Computed values

crystal & symmetry & system & method & remark & result \\
\hline
RuTi & Pm-3m, cubic & vacancy-assisted Ir migration, on Ru's site, paired with a vacancy of Ru & optB86b-vdW on r²SCAN geometries & the same calculation in r2SCAN missed its lab check; an upper bound & activation energy of diffusion at a fixed vacancy concentration 4.31 eV \\
monoclinic hafnium oxide & P2_1/c, monoclinic & Hf-site Sc adjacent to Hf-site Lu, in its lowest form at each charge & HSE06 & the pair may not be bound; not checked against measurements & ΔE^f (q = -2, EF = Ev, hydrostatic, ΔV/V0 = -1.5%) 141 meV; ΔE^f (q = -2, EF = Ev, hydrostatic, ΔV/V0 = +1.5%) -116 meV; change in defect formation energy at -2% biaxial strain in the (001) plane for charge state -2, with the Fermi level at the VBM 396 meV; change in defect formation energy at +2% biaxial strain in the (001) plane for charge state -2, with the Fermi level at the VBM -310 meV; ΔE^f (q = -2, EF = Ev, σ ∥ [100], ε = -1%) 116 meV; ΔE^f (q = -2, EF = Ev, σ ∥ [100], ε = +1%) -116 meV \\
aqueous cleavage of the Si-O bond of Si(OSi(OH)3)2(OH)-OSi(OH)3 (a cluster model of SiO2) by water (helped by H3PO4) & - & 3 further explicit waters, etchant at 1 mol/L, associative path & LC-ωPBE-D3(BJ)/SMD//B3LYP-D4 & this method missed its lab check & ΔG(separated reactants → reactant complex) at 25 °C 5.1 kJ/mol; ΔG of TS1 for Si-O bond formation at 25 °C with respect to the separate reactants 62.9 kJ/mol; relative free energy ΔG of the adduct IM1 at 25 °C (separated reactants taken as zero) 59.6 kJ/mol; Gibbs energy ΔG of the 2nd intermediate (addition complex) relative to the infinitely separated reactants at 25 °C 64.0 kJ/mol; Gibbs energy ΔG of the Si–O bond-breaking transition state TS3 at 25 °C referenced to infinitely separated reactants 78.4 kJ/mol; free energy of the product complex with respect to the isolated reactants at 25 °C 27.1 kJ/mol \\
mono-Cl-terminated Ge(100)-(2×1) (one Cl bonded to each dimer atom) & - & etch step (*Ge)2(*GeCl)GeCl + F(g) → (*Ge)2GeClF + *GeCl• (F• breaking the Ge-Ge dimer bond), 1.28 nm² cell & HSE06-D3(BJ)//r²SCAN+rVV10 & this method missed its lab check on barriers; a barrierless path may exist; a lower path may exist; any barrier to the etchant's arrival is left out; its electronic state is in doubt; semilocal DFT tends to lower or remove radicals' barriers; the saddle covers only a later part of the step & transition-state energy relative to the initial state of the path 0.12 eV; saddle-point energy relative to the separated reactants -2.37 eV \\
zirconia & P4_2/nmc, tetragonal & (101) slab, tetragonal structure, 17.8 Å slab, relaxed in the 1×1 cell, cut between atomic planes 1.17 Å apart, with O outermost on both sides, for the outermost O atom & r²SCAN & - & outward relaxation relative to the bulk-terminated position -0.08 Å; in-plane shift Δr∥ from the bulk lattice site 0.12 Å; Bader effective charge Q -1.34 e; closest O-Zr contact 2.043 Å \\
amorphous In-Ga-Zn oxide (In:Ga:Zn = 2:1:2) & - & In atom (neighbours O at 2.09, 2.10, 2.14, 2.16 and 2.18 Å; nearest metal Zn at 2.96 Å; 2.33 Å from the defect) at an O vacancy (charge +2; the missing O was bonded to 3 In; nearest metals In at 2.3 Å, In at 2.4 Å, In at 2.5 Å, Zn at 3.2 Å and In at 3.4 Å) & r²SCAN & not checked against measurements; a learned potential made the glass; includes a lasting rearrangement of the glass; without the cell's charged background, about 0.2 eV higher per unit of positive charge; with the core hole its sign may differ & initial-state indium 1s core-electron binding energy minus its mean value in the film without defects 0.37 eV; In 1s BE shift (initial state only, same atom, defective minus pristine) 0.68 eV \\
alpha-Al2O3 & R-3c & Ge on Al's site next to Ge on Al's site, charge +1, spin 1/2, about C3 symmetry, nucleus: Al with 6 O at 1.83 to 2.00 Å, 3.4 Å from the atom with the most spin, mean of 3 alike & DD-PBE0 on HSE06 geometries & this charge is never the stable one; the sign means little, as η is near 1 & e²qQ/h of ²⁷Al -3.01 MHz \\
bare TiN(100) surface & - & Si atom (in Cl3Si; bonded to 3 Cl, and to Ti of the surface; one of 2 alike) of the adsorbed product of the step Si2Cl6 → SiCl3* + SiCl3* (SiCl3 = trichlorosilyl), coverage 0.86 per nm² & PBEsol ΔSCF on r²SCAN+rVV10 geometries & its lab check passed, but had no case like this; the product may have lower forms & binding energy of the Si 2p3/2 photoemission line (zero at the Fermi level, calibrated using one measured line) 101.85 eV \\
gas-phase dissociative electron attachment e⁻ + WCl5(OtBu) → WCl5 + OtBu⁻ & - & - & B2GP-PLYP-D3(BJ)//ωB97X-D3(BJ) & not checked against measurements & thermochemical threshold at 0 K 1.56 eV \\
β-Si3N4 (10-10) with surface densities of 4.5 nm⁻² for NH2 and 4.5 nm⁻² for NH & - & surface N atom (bonded to 2 H and Si, and to Ga of the adsorbate; donating 2 H bonds to N; 0.1 Å above the adsorbate-free surface's top heavy atom) beside intact adsorbed GaMe3, coverage 0.76 per nm² & PBEsol ΔSCF on r²SCAN+rVV10 geometries & its lab check passed, but had no case like this & N 1s BE (vs. E_vac of the adsorbate-free surface, one-point calibration to experiment) 402.57 eV; N 1s BE shift from the substrate signal 1.10 eV \\
sphalerite-type cadmium telluride & - & Cd-site Pd, net spin 2 μB at charge 0 and 1 μB at charge -1 & HISS & such barriers missed their lab check, and real ones can be far lower & Marcus barrier height for electron trapping at the defect with charge 0 0.88 eV; activation barrier for capture of a hole at charge -1, Marcus model 0.33 eV \\
a-InGaO (In:Ga = 2:1) & - & In atom (bonded to 5 O; 3.48 Å from the defect) at an O vacancy holding one H (charge -1; as H on metal; the missing O was bonded to 2 In and 1 Ga; nearest metals In at 1.6 Å, Ga at 1.8 Å, In at 2.2 Å, In at 3.5 Å and In at 3.5 Å) & r²SCAN & not checked against measurements; a learned potential made the glass; it may ionize in a larger cell; metals trap two of the electrons, and in HSE06 such forms are almost never as stable as charge +1; without the cell's charged background, about 0.2 eV higher per unit of positive charge; with the core hole its sign may differ & initial-state indium 1s core-electron binding energy minus its mean value in the film without defects 0.44 eV; In 1s BE shift (initial state only, same atom, defective minus pristine) -0.13 eV \\
dititanium nitride & P4_2/mnm, tetragonal & Ti-site Sb & RPBE on r²SCAN geometries & not checked against measurements; may not be converged with the cell's size & Sb impurity formation energy, referenced to bulk Sb and bulk Ti 4.24 eV \\
amorphous InGaZnO_x (In/Ga/Zn molar ratio 1/2/1) & - & O atom (bonded to 1 In and 2 Ga; 3.45 Å from the defect) at an O vacancy holding one H (charge +1; as H on metal; the missing O was bonded to 1 In, 1 Ga and 1 Zn; nearest metals Zn at 2.0 Å, Ga at 2.0 Å, In at 2.9 Å, Ga at 3.1 Å and Ga at 3.2 Å) & r²SCAN & not checked against measurements; a learned potential made the glass; without the cell's charged background, about 0.2 eV higher per unit of positive charge; with the core hole its sign may differ & initial-state oxygen 1s core-electron binding energy minus its mean value in the film without defects -0.12 eV; O 1s BE shift (initial state only, same atom, defective minus pristine) 0.04 eV \\
amorphous In-Ga-Zn oxide (In:Ga:Zn = 5:1:3) & - & O atom (bonded to 1 In, 1 Ga and 2 Zn; 3.41 Å from the defect) at an O vacancy (charge +2; the missing O was bonded to 2 In and 2 Zn; nearest metals Zn at 1.8 Å, Zn at 2.0 Å, In at 2.4 Å, In at 2.4 Å and Ga at 3.1 Å) & r²SCAN & not checked against measurements; a learned potential made the glass; includes a lasting rearrangement of the glass; without the cell's charged background, about 0.2 eV higher per unit of positive charge; with the core hole its sign may differ & initial-state oxygen 1s core-electron binding energy minus its mean value in the film without defects 0.51 eV; O 1s BE shift (initial state only, same atom, defective minus pristine) -0.32 eV \\
lattice diffusion of In in Ir & - & - & r²SCAN & this method missed its lab check & Em of the substitutional In–Ir vacancy pair 2.62 eV \\
amorphous In-Ga-Zn oxide (In:Ga:Zn = 3:1:1) & - & O atom (bonded to 3 In and 1 Ga; 3.99 Å from the defect) at interstitial H (charge +1; as a hydroxyl; nearest metals In at 2.5 Å, Ga at 2.6 Å, Zn at 2.6 Å, In at 2.6 Å and In at 2.7 Å) & LAK on r²SCAN geometries & such values missed their lab check; a learned potential made the glass & ¹⁷O NMR quadrupolar coupling parameter C_Q 1.34 MHz \\
zinc-blende SiGe & F-43m & Au on Si's site, an ordered alloy, charge 0, spin 1/2, about Cs symmetry, nucleus: Ge with 3 Si at 2.38 to 2.41 Å and 1 Au at 2.51 Å, with the most spin, mean of 2 alike & HSE06 & not the lowest state that a search found; the ground state is unsure; sensitive to the k-mesh & N↑ − N↓ in the atom's Voronoi cell 0.191 electrons; spin-up minus spin-down s occupation in the atom's PAW sphere 0.013 electrons; local p-channel spin population (PAW-sphere projection) 0.101 electrons; d-orbital spin population in the atom's PAW sphere 0.001 electrons \\
diamond (carbon) & - & substitutional Se dopant, charge +1, 1 unpaired electron, no free-carrier scattering & PBEsol (partly with r²SCAN force constants) + T-matrix and Boltzmann transport & the same calculation in r2SCAN missed its lab check on dopants that give free carriers; leaves out scattering by the defect's spin or reorientation; from a small supercell, whose images affect the defect strongly & defect density required to reduce the lattice thermal conductivity by 10% at room temperature 7.5e+17 per cm³; defect density required to reduce the lattice thermal conductivity by 50% at room temperature 1.1e+19 per cm³ \\
O2 adsorbed on bare IrO2(110) & - & coverage 0.83 per nm², intact & r²SCAN+rVV10 & the program warned about an electronic state; the thin slab distorts & surface preparation energy (distortion to the adsorption geometry) 0.98 eV; molecular deformation energy on adsorption 0.71 eV; interaction energy of the strained adsorbate and surface in the distortion/interaction analysis -3.68 eV; nonlocal vdW term of the adsorption energy -0.21 eV; change in zero-point energy upon adsorption 0.07 eV; maximum adsorbate vibrational wavenumber (harmonic approximation) 822 cm⁻¹ \\
beta-gallium oxide & - & Ga-site Zn adjacent to O-site C, charge 0, spin 1/2, on the Ga site with 4 O at a mean 1.84 Å and the O site with 3 Ga at a mean 1.87 Å, about C1 symmetry, nucleus: Ga with 4 O at 1.80 to 2.00 Å, 2.8 Å from the atom with the most spin & DD-PBE0 on HSE06 geometries & the isotropic part lacks core polarization & isotropic hf interaction constant a of ⁶⁹Ga 78.6 MHz; ⁶⁹Ga anisotropic hyperfine parameter b (A∥ = a + 2b) 5.99 MHz \\
a-GaZnO (Ga:Zn = 1:1) & - & O atom (bonded to 2 Ga and 1 Zn; to 2 Ga and 2 Zn without the defect; 3.69 Å from the defect) at an O vacancy (charge +2; the missing O was bonded to 2 Ga and 1 Zn; nearest metals Zn at 2.1 Å, Ga at 2.1 Å, Ga at 2.5 Å, Ga at 3.1 Å and Ga at 3.7 Å) & r²SCAN & such values missed their lab check; a learned potential made the glass; includes a lasting rearrangement of the glass; the sign means little, as η is near 1 & ¹⁷O NMR quadrupolar coupling parameter C_Q 5.08 MHz; electric field gradient asymmetry parameter 0.91 \\
4H-silicon carbide & P6_3mc, hexagonal & C-site Cl adjacent to Si-site Be, in its lowest form at each charge & HSE06 & not checked against measurements & minimum eigenvalue of the elastic dipole tensor P(q = -1), electron chemical potential at the VBM (positive for a defect that expands the host) 10.5 eV; intermediate principal double-force moment of the defect (elastic dipole, positive = expansive), charge -1, Fermi level at the top of the valence band 13.6 eV; maximum eigenvalue of the elastic dipole tensor Pij for q = -1 and EF = E_VBM (positive = expansive) 16.0 eV \\
inverse spinel zinc orthostannate & P4_122, tetragonal & O-site As, on the 8d site with 3 Zn + 1 Sn neighbours at a mean 2.04 Å & r²SCAN & this charge state isn't settled & r_min(As–O), charge state q = +1 2.00 Å; off-center displacement of As (charge state +1) 0.63 Å \\
gas-phase proton-transfer reaction BBr3 + (CH3)3CNH2 → BBr2NHC(CH3)3 + HBr & - & - & ωB97X-D3(BJ) & - & ΔrS(298 K, 1 bar) -24.4 J/(mol K); zero-point vibrational energy contribution to the heat of reaction -7.6 kJ/mol \\
the aqueous cleavage of the Si-Si bond of SiH2(SiH3)-SiH3 (a cluster model of silicon) by F⁻ & - & 6 further explicit waters, etchant at 1 mol/L, associative path & PBE0-D3(BJ)/SMD//B3LYP-D4 & this method missed its lab check & effective activation Gibbs energy at 25 °C (maximum rise above the lowest preceding minimum, reactants included) 108.9 kJ/mol; log10 of the pseudo-first-order Eyring rate constant per bond in s⁻¹ at 25 °C and 1 mol/L etchant -6.3 \\
zb-Al0.75Sc0.25N:Mg,Hf with Mg on 8.33% and Hf on 8.33% of cation sites & - & stress-free, one quasi-random Al28Sc12Hf4Mg4N48 cell & r²SCAN & not checked against measurements & relative energy with respect to the wurtzite phase 119.0 meV per formula unit \\
reactant complex of the gas-phase abstraction Si(CH3)3(N(CH3)2) + Cl → Si(CH2)(CH3)2(N(CH3)2) + HCl & - & doublet & ωB97X-D3(BJ) & - & r_C–H (bond cleaved in the reaction) 1.10 Å; carbon-hydrogen bond order from Mayer analysis for the bond that the reaction breaks 0.92; Cl–H distance (bond formed in the reaction) 2.91 Å; chlorine-hydrogen bond order from Mayer analysis for the bond that the reaction forms 0.00 \\
[Cu(C2H8N2)(OH)(H2O)]+ in water & - & square planar, doublet, ligand bound by 2 amine N; ligand, in any protonation state: ethylenediamine & B3LYP-D4/C-PCM with 12 explicit outer waters & - & average Cu–N(amino) bond distance 2.039 Å; mean Cu–OH bond distance 1.962 Å; average Cu–OH₂ bond length 2.076 Å; number of H-bonds donated to outer-shell waters 5; no. of H-bonds accepted from outer H₂O 3 \\
adsorbed Al(C2H5)3I on θ-CuAl2(101) with mixed Al/Cu termination & - & - & optB88-vdW//rev-vdW-DF2 & the same calculation in rev-vdW-DF2 missed its lab check & formation energy taking Al(s), CH4(g), HI(g) and H2(g) as the reference states 1.53 eV \\
isolated Fe adatom on Ni(100) & - & - & transition-state theory on RPBE & the same calculation in r2SCAN+rVV10 missed its lab check on barriers & k_hop per path along the easiest direction (T = 25 °C) 5.1 s⁻¹; k_hop per path along the easiest direction (T = 100 °C) 1200 s⁻¹; k_hop per path along the easiest direction (T = 250 °C) 640000 s⁻¹; k_hop per path along the easiest direction (T = 400 °C) 2e+07 s⁻¹ \\
reaction [Au(C3H4N2)(H2O)]⁺ + C3H4N2 ⇌ [Au(C3H4N2)2]⁺ + H2O in aqueous solution & - & ligand, in any protonation state: imidazole & PBE0-D3(BJ)/SMD//B3LYP-D4 with no outer waters & the same calculation in ωB97M-V/SMD missed its lab check; the method's mean absolute error on like measurements is 10.0 log units & log10 K_assoc at T = 25 °C 12.1 \\